DFT results

low-density non-crystalline InGaZnO4 (mass density 4.75 g/cm³), Zn atom (bonded to 4 O at 1.90 to 2.03 Å), defect-free, quenched sample 2 by HSE06 on r²SCAN geometries (remark: such values missed their lab check; a learned potential made the glass) => nuclear quadrupole coupling constant C_Q of ⁶⁷Zn 20.3 MHz